Computed values

With GGA-PBEsol, we obtain for Mg8Cd8S4AsTe11 [C2, No. 5] (remark: doubtful: the moment doesn't fit the electron count, so bands are partly filled on this k-mesh) a maximum site-projected spin moment of 0.309 μ_B. Calculations on a (11-20) slab of NaNiO6I [P312, No. 149] (7.4 Å film) with EV93 yield a maximum site-projected spin moment of 0.835 μ_B. With GGA-PBEsol, we obtain for a neutral Mo vacancy defect (next to 6 Se) in WMo3Se7Te [Pm, No. 6] (24-atom cell) a maximum site-projected spin moment of 0.000 μ_B. Calculations on a neutral Ga vacancy defect (site 2 of 6) in Ga6Al2N5P3 [Pm, No. 6] (32-atom cell) with DD-RSH-CAM yield a maximum site-projected spin moment of 0.405 μ_B. Calculations on a neutral S vacancy defect (site 5 of 8) in Ta2WVS8 [P3m1, No. 156] (36-atom cell) with r2SCAN+D3(BJ) yield a maximum site-projected spin moment of 1.077 μ_B. Calculations on Ba3ZrFe2O9 [P-3m1, No. 164] with r2SCAN+rVV10 yield a maximum site-projected spin moment of 3.391 μ_B. With r²SCAN, we obtain for a neutral Ca vacancy defect in Ca2NBr [R-3m, No. 166] (28-atom cell) (remark: doubtful) a maximum site-projected spin moment of 0.418 μ_B. Calculations on Rh substituting for Pt in Fr2PtH2 [I4/mmm] (1 in 5) with r²SCAN (remark: doubtful) yield a maximum site-projected spin moment of 0.328 μ_B. With r2SCAN+rVV10, we obtain for CsCaMnCl6 [C2, No. 5] a maximum site-projected spin moment of 3.760 μ_B. Calculations on a neutral O vacancy (site 1 of 5) in ZnTe2V2O10 [P-1] (30-atom cell) with GGA-PBEsol (remark: doubtful: differences from other cells or methods may come from unequal k-meshes, smearings or other settings) yield a maximum site-projected spin moment of 0.616 μ_B. With r2SCAN+rVV10, we obtain for Li2MnBr4 [Cmmm, No. 65] a maximum site-projected spin moment of 4.603 μ_B. Calculations on a (100) slab of β-BiFeO3 [Pnma, No. 62] (5.5 Å film) with GGA-PBEsol (remark: not the ground state; doubtful: the result may have an error that comes from the set-up or the analysis) yield a maximum site-projected spin moment of 2.861 μ_B. Calculations on a (110) slab of Mg2Cr2O7 [C2/m, No. 12] (4.9 Å film) with r2SCAN+rVV10 yield a maximum site-projected spin moment of 0.845 μ_B. With LDA, we obtain for As incorporated on the S sublattice in K2Na2SSe [P4mm, No. 99] (1 in 4) (remark: doubtful: differences from other cells or methods may come from unequal k-meshes, smearings or other settings) a maximum site-projected spin moment of 0.307 μ_B. Calculations on a (100) surface slab of MnGe4Se5 (about 9 Å thick, with Pb for the outermost Ge) with GGA-PBEsol yield a maximum site-projected spin moment of 4.072 μ_B. With r²SCAN, we obtain for CuPbF6 [P-1, No. 2] a maximum site-projected spin moment of 0.837 μ_B.